Calculated properties

DFT (PBEsol) predicts that a (010)-oriented surface of Ta<sub>2</sub>TiVC<sub>4</sub> (No. 12) (t<sub>film</sub> = 7.7 Å) has a density of electronic states g(E) within roughly 0.2 eV on either side of the Fermi level of 0.427 states/eV per atom.